formula, space group, case, experiment, functional, remark, result
InGa3P3Sb, P3m1, "(11-20) biaxial strain, ε∥ = +1.6%, ε⊥ = 0", -, HSEsol+SOC, -, total energy per atom referenced to zero strain 6.826 meV atom⁻¹; avg. in-plane stress (+ = tension) 2.856 GPa
Cu2InAlSe4, I-4, "(001) biaxial strain, ε∥ = +1.5%, ε⊥ = 0", -, DFT-HSE06, -, theoretical band gap 1.4 eV
Al3P2As, P3m1, +2.25% biaxial strain in the (0001) plane, -, DFT-PBEsol, -, V/N 22 Å3/atom
Ta8AlGaGe2, P422, under biaxial strain of -2.4% in the (001) plane, -, DFT-r2SCAN, -, lattice parameter along the a axis 6.120 angstrom; unit-cell parameter c 5.245 angstrom; density ρ 14.28 g/cm³; mean nearest-neighbor separation 2.636 angstrom; shortest Ta–X distance (X in the first shell) 2.643 angstrom; longest center-to-vertex distance in the Ta coordination polyhedron 3.274 angstrom
Mg2HfTiN4, P2/m, "ε_[001] = +0.5%, uniaxial", -, DFT-r2SCAN, -, total energy per atom referenced to zero strain 0.335 meV atom⁻¹; tension-positive uniaxial stress 2.234 GPa
La2Zn2GeSn, Amm2, -, -, optB88-vdW, -, electronic density of states near the Fermi level (within about 0.4 eV) 0.637 states/eV per atom
LaPt, P6_3/mmc, -, "LaPt (Cmcm): formation enthalpy -1.03 eV/atom (298 K, high temperature calorimetry)", DFT-PBEsol, -, formation energy per atom -1.1 eV atom⁻¹
AgCuAl2, R3m, -, -, EAM (force field), doubtful: it relaxed to a cell whose proportions differ from the given one's by over 8%, G_VRH 34.49 GPa; isotropic Young's modulus in the Voigt–Reuss–Hill (VRH) scheme 93.78 GPa; elastic stiffness c11 173.3 GPa; elastic stiffness c12 96.13 GPa; elastic stiffness c13 74.52 GPa; elastic stiffness c33 167.2 GPa
NbTeS4, C2/m, -, -, DFT (LDA), -, formation energy per atom -0.6 eV atom⁻¹
Zr2GeAsTe2, P-4m2, -, -, HSE06+D3(BJ), -, electronic density of states near the Fermi level (within about 0.2 eV) 0.244 states/eV per atom
YCu4Ag, F-43m, -, -, WC, -, V/N 15 Å3/atom
Mg2Zn5STe6, R3m, -, -, r²SCANh, -, theoretical band gap 1.5 eV